DFT results

indium protactinium niobium oxide (In$_{2}$PaNbO$_{8}$) [Cmmm, no. 65] was studied in DFT-r2SCAN, where its hole effective mass along the a axis equals 0.47 mₑ, its hole eff. mass (c direction) equals 2.4 mₑ and its m$_{h}$* along b equals 8.1 mₑ.
NaNiF4 [P21/c] was studied in r2SCAN+U, where its average volume per atom equals 11.9 Å3/atom.